## Sr2MgTe3 [P-3m1, trigonal], ordered, space group P3m1, 33% unlike pairs
DFT-PBEsol results
configurational energy relative to the ordered P-3m1 structure containing 33% unlike pairs: 0.000 meV/atom

## Sn3S2Se4 [P-3m1, trigonal], ordered, space group P-3m1, 17% unlike pairs
r2SCAN+D3(BJ) results
configurational energy relative to the ordered P-3m1 structure containing 33% unlike pairs: -0.113 meV/atom

## Pb3S2Te [P-3m1, trigonal], ordered, space group P-3m1, 17% unlike pairs
DFT (LDA) results
remark: doubtful: it includes the strain energy of another functional's geometry
configurational energy relative to the ordered P-3m1 structure containing 33% unlike pairs: 1.211 meV/atom

## SrY2S3 [P-3m1, trigonal], ordered, space group P3m1, 33% unlike pairs
HSEsol results
remark: doubtful: it includes the strain energy of another functional's geometry
configurational energy relative to the ordered P-3m1 structure containing 33% unlike pairs: 4.052 meV/atom

## Ti2CN [P3m1, trigonal]
GFN1-xTB (tight binding) results
configurational energy relative to the ordered P-3m1 structure containing 33% unlike pairs: -2.429 meV/atom